ordered SnTe₀.₂₅S₀.₇₅ (Pm) / r2SCAN+rVV10 / E_f -0.43 eV atom⁻¹
CH6ClNO (Pbcm) / r2SCAN+rVV10 / E_f -0.44 eV atom⁻¹
NaCePdSe₃ (P2₁/m) / r2SCAN+rVV10 / E_f -1.29 eV atom⁻¹
LiTlSn₂Br₆ (R3) / r2SCAN+rVV10 / E_f -0.98 eV atom⁻¹
Ba₂Pd₃InSb₄ (P4̄m2) / r2SCAN+rVV10 / E_f -0.80 eV atom⁻¹
Ba₂Pt₆BAs (R3̄m) / DFT-r2SCAN / E_f -0.69 eV atom⁻¹
NbPd₂Cu₂ (C2/m) / DFT-r2SCAN / E_f -0.22 eV atom⁻¹
Mg₅Rh₂ZnIn₂ (P4/mbm) / DFT-r2SCAN / E_f -0.27 eV atom⁻¹
Ca3Cu9Al2 (Immm) / DFT-r2SCAN / E_f -0.15 eV atom⁻¹
Ho₅YN₆ (C2/m) / DFT-r2SCAN / E_f -2.03 eV atom⁻¹
AgSnCl₆ (C2/m) / r2SCAN+rVV10 / E_f -0.95 eV atom⁻¹
Ba₂CeAlS₅ (Cmc2₁) / r2SCAN+rVV10 / E_f -2.15 eV atom⁻¹
Mg₂CrPd₅ (Pbam) / DFT-r2SCAN / E_f -0.45 eV atom⁻¹
Sr₂AgSn₃ (Fmmm) / DFT-r2SCAN / E_f -0.58 eV atom⁻¹
RbSnSbI₆ (P312) / r2SCAN+rVV10 / E_f -0.69 eV atom⁻¹
MnPt6In (Fm-3m) / DFT-r2SCAN / E_f -0.45 eV atom⁻¹